First-principles data

Crystal	Space group	System	Theory	Remark	Result
BaPdP	#109	(100) surface, thickness t = 8.7 Å	rev-vdW-DF2	doubtful: it includes the strain energy of another functional's geometry	surface formation energy 0.92 J/m²
MgAg5Ga6	C2/m	(010) surface, 4.4 Å film	HSE06	doubtful	DOS near E_F (about ±0.2 eV) 0.442 states/eV per atom
CaMnF6	#149	Bi on the Ca site (Bi_Ca), substituted fraction x = 1/6	PBEsol	doubtful: two programs disagree under PBEsol	ΔE_sub 5.40 eV
Pd3CuSe6	R3	Cl substituting for Se (site 1 of 2), 1 in 24	PBEsol	-	DOS near E_F (about ±0.4 eV) 0.448 states/eV per atom